Computed values

Q: What does r2SCAN+U give for Ni₂V₄O₉ [#9]?
A: The shear modulus is 89 GPa and the Young's modulus is 234 GPa.

Task: estimate the r2SCAN result for the (01-15) surface of SrLaTa2O3N3 [R32].
Answer: surface energy 1.41 J/m2